Simulation summary

With r²SCAN, we obtain for monoclinic Ca₂Pd₆Ge (C2/m, no. 12) a ρλ along the worst axis of 28.8 ×10⁻¹⁶ Ω m².
Calculations on monoclinic Ti₅NbC₅ (C2/m, no. 12) with r²SCAN yield a ρλ along the worst axis of 19.7 ×10⁻¹⁶ Ω m².
With r²SCAN, we obtain for orthorhombic SrPdAl (Pnma, no. 62) a ρλ along the worst axis of 37.8 ×10⁻¹⁶ Ω m².
Calculations on tetragonal Ba₂AuZn₃Sn₄ (P4̄m2, no. 115) with r²SCAN yield a ρλ along the worst axis of 37.3 ×10⁻¹⁶ Ω m².
With r²SCAN, we obtain for trigonal Zr₂CoCuSn₂ (P3m1, no. 156) a ρλ along the worst axis of 436 ×10⁻¹⁶ Ω m².
Calculations on tetragonal MnFeAl₄ (P4/mmm, no. 123) with r²SCAN yield a ρλ along the worst axis of 580 ×10⁻¹⁶ Ω m².
Calculations on orthorhombic MgCo₆As₂P₂ (Amm2, no. 38) with r²SCAN yield a ρλ along the worst axis of 107 ×10⁻¹⁶ Ω m².
Calculations on tetragonal PdPt₉Sb₂ (P4/mmm, no. 123) with r²SCAN yield a ρλ along the worst axis of 23.7 ×10⁻¹⁶ Ω m².
With r²SCAN, we obtain for orthorhombic Zr₃Pd₄Ga₄ (Immm, no. 71) a ρλ along the worst axis of 53.8 ×10⁻¹⁶ Ω m².
Calculations on tetragonal Ca₂ScPd₅Zn₂ (P4/mbm, no. 127) with r²SCAN yield a ρλ along the worst axis of 24.4 ×10⁻¹⁶ Ω m².
Calculations on monoclinic Th₂PuS₃ (C2/m, no. 12) with r²SCAN yield a ρλ along the worst axis of 38.1 ×10⁻¹⁶ Ω m².
Calculations on ZnNb6S8 (P-3) with r²SCAN yield a ρλ along the worst axis of 83.8 ×10⁻¹⁶ Ω m².
With r²SCAN, we obtain for rhombohedral Ti₃IrSe₆ (R3̄, no. 148) a ρλ along the worst axis of 33.6 ×10⁻¹⁶ Ω m².
Calculations on tetragonal Ba₂NiRh₃Sn₄ (P4̄m2, no. 115) with r²SCAN yield a ρλ along the worst axis of 58.5 ×10⁻¹⁶ Ω m².
Calculations on i-MAX Sc₂W₄Al₃C₃ with r²SCAN yield a ρλ along the worst axis of 27.6 ×10⁻¹⁶ Ω m².
Calculations on tetragonal TaIrAl (I4mm, no. 107) with r²SCAN yield a ρλ along the worst axis of 12.2 ×10⁻¹⁶ Ω m².